DFT results

Calculations on a substitutional Pt impurity at the Ge site in monoclinic Sr2GeO4 [P2_1/c] (sublattice concentration 1/4) with DFT-HSE06 yield a length of lattice vector a of 5.949 Å, a b-axis length of 7.280 Å, a unit cell dimension c of 11.30 Å, an average nearest-neighbor distance at the 4-coordinate dopant site of 1.908 Å and a relative change in volume per atom of 2.586 %.

Calculations on a (001)-oriented monoclinic Li3Ba2TaN4 surface [C2/c] (d_slab = 9.6 Å) with MACE-MPA-0 (machine-learned potential) yield a specific surface energy of 0.6 J m⁻².

With DFT-PBEsol, we obtain for CaLa2Te3 [P-3m1] a density of states N(E) averaged over approximately EF ± 0.4 eV of 0.503 states/eV per atom.

With HSE06+D3(BJ), we obtain for an atomically thin sheet of monoclinic Pt5Se9Te [Cm] (number of layers: 1) a theoretical energy gap of 1.6 eV.

Calculations on a (11-20)-oriented hexagonal ZrAuCu surface [P-6m2] (d_slab = 6.7 Å) with HISS yield a theoretical energy gap of 0.0 eV.

With DFT-PBEsol, we obtain for tetragonal Mo2RuNi [I4/mmm] a density of states N(E) averaged over approximately EF ± 0.2 eV of 0.539 states/eV per atom, an average band velocity magnitude at EF of 6.184 10⁵ m/s, a Hill shear modulus of 133.2 GPa, a Young's modulus (Voigt–Reuss–Hill average) of 345.8 GPa, a second-order elastic constant C11 of 381.4 GPa and a second-order elastic constant C12 of 261.6 GPa.

With DFT-HSE06, we obtain for a (001)-oriented alpha-cristobalite GeO2 surface (d_slab = 5.4 Å) a CBM depth below vacuum of 5.3 eV.

Calculations on neutral antisite Rh on the Si sublattice (3-fold site) in monoclinic LaRhSi2 [P2_1/m] (32 atoms per supercell, pure elements as reference) with r2SCAN+rVV10 (remark: doubtful: it includes the strain energy of another functional's geometry) yield an energy of formation of 0.0 eV.

With DFT-PBEsol, we obtain for NbVN2 [Imm2] a mean atomic volume of 10 A^3/atom.

With PET-MAD-S 1.6 (machine-learned potential), we obtain for Pt substituting for Cu (site 1 of 2) in NiCu6Zn [P4/mmm] (1 in 24) a substitutional energy of -0.5 eV.

Calculations on Ag substituting for Al in AlN [F-43m] (1 in 27) with r2SCAN+rVV10 yield a theoretical widest band gap in the vicinity of the Fermi level of 2.558 eV and a theoretical energy separation between the highest filled and lowest empty states of 0.000 eV. As measured, undoped AlN (zinc blende, F-43m) has a band gap of 5.34 eV (indirect).

With DFT-PBEsol, we obtain for a slab model of the (101) surface of Hf5AlPb2 (approx. thickness 7 Å, Bi instead of the outermost Pb) a vacuum work function of 3.7 eV.

With DFT-PBEsol, we obtain for a neutral F vacancy (site 2 of 3) in a sheet of MgV2O2F8 (26-atom cell) an ionisation energy of 6.3 eV.

Calculations on a substitutional Mo impurity at the Ga site in chalcopyrite AgGaS2 [I-42d] (sublattice concentration 1/10) with DFT-HSE06 yield a length of lattice vector a of 5.761 Å, a unit cell dimension c of 10.54 Å, an average nearest-neighbor distance at the 4-coordinate dopant site of 2.320 Å and a relative change in volume per atom of 0.401 %.

Calculations on an atomically thin sheet of InGa3Se4 with DFT-r2SCAN (remark: doubtful) yield an ionisation energy of 6.1 eV.

Calculations on a (11-20)-oriented trigonal Ba2CdZnO2S2 surface [P3m1] (d_slab = 10.2 Å) with DFT-PBEsol yield an ionisation energy of 4.5 eV.

With rMS-RPBEl, we obtain for a (010)-oriented monoclinic Sn3GeSe4 surface [P2/c] (d_slab = 16.6 Å) an ionisation energy of 4.2 eV.

With AM05, we obtain for the (11-20) surface of KCdBiCl6 [P312] (6.9 Å film) an ionisation energy of 7.0 eV.

With DFT-HSE06, we obtain for a (0001)-oriented rhombohedral Y2Se3 surface [R-3c] (d_slab = 9.6 Å) an average distance from each atom to its closest neighbor of 2.802 Å, a separation of the film's two opposite outermost atomic planes of 6.511 Å and a minimum atomic pair distance r_min of 2.736 Å.

With DFT-PBEsol, we obtain for tetragonal Mg6ZnGa [P4/mmm] a mean atomic volume of 20 A^3/atom.

Calculations on trigonal Hf6CoSe2 [P31m] with DFT-r2SCAN yield a density of states N(E) averaged over approximately EF ± 0.4 eV of 0.544 states/eV per atom.

Calculations on the (0001) surface of Pt3Sn [P63/mmc] (6.9 Å film) with DFT-r2SCAN yield an average distance from each atom to its closest neighbor of 2.812 Å, a separation of the film's two opposite outermost atomic planes of 4.777 Å and a minimum atomic pair distance r_min of 2.799 Å.

With DFT-HSE06, we obtain for Pd2InGa [P4/mmm] a theoretical energy gap of 0.0 eV.

Calculations on a neutral Ga vacancy in TiNbGaC [P63mc] (32-atom cell) with DFT-r2SCAN yield an average outward displacement of the defect's nearest neighbors of -0.012 Å and a max. displacement of host atoms of 0.077 Å.